First-principles data

When As_O in rutile tin dioxide [P42/mnm, #136] (net charge +3, off-centre As in the optimised geometry, akin to an interstitial with an adjacent vacancy) is calculated with DFT-r2SCAN, the distance from As to Sn (the 2nd to 3rd nearest Sn among the neighbors of As and of its starting site) is 3.10 Å, the stretching force constant between As and Sn (the 2nd to 3rd nearest Sn among the neighbors of As and of its starting site) is 1.7 eV/Å², the distance from As to O (the 4th nearest O among the neighbors of As and of its starting site) is 3.62 Å and the stretching force constant between As and O (the 4th nearest O among the neighbors of As and of its starting site) is -0.1 eV/Å².